Computed values

Compound, Symmetry, Case, Theory, Result
Ga₃Fe₂, P-3m1, "(10-10)-oriented surface, outermost layer FeGa, subsurface FeGa and, on the other side, outermost layer Ga, subsurface FeGa", r²SCAN, avg. surface energy γs 1.45 J/m^2; mean tensile surface stress averaged over in-plane directions 0.9 N/m
c-BN, -, (S_N–S_N) defect complex, HSE, pairing energy (positive means attraction) for S_N⁺¹ + S_N⁺¹ ⇌ (S_N-S_N)⁺² -0.73 eV; pairing energy (positive means attraction) for S_N⁺¹ + S_N⁺¹ + 2 e⁻ ⇌ (S_N-S_N)⁰ 0.57 eV